compound & symmetry & method & remark & result \\
\hline
Y$_2$BiTe (yttrium bismuth telluride) & R$\bar{3}$m & PBEsol & - & frequency of the lowest Γ-point optical mode (negative values denote imaginary frequencies) 105.7 cm⁻¹ \\
Ag2 Br1 Cl5 Pb2 & Cm & HSE06 & - & average electron effective mass 0.70 m_e \\
Ta10CoIr & C2/m & LDA & doubtful: it includes the strain energy of another functional's geometry & excess enthalpy over a mechanical mixture of Cmmm Ta$_5$Ir and Cmmm Ta$_5$Co 4.380 meV/atom \\
lutetium pyrosilicate (Lu$_2$Si$_2$O$_7$) & P2$_1$/c & LDA & doubtful & m$_h$* (harmonic average over directions) 1.830 m_e \\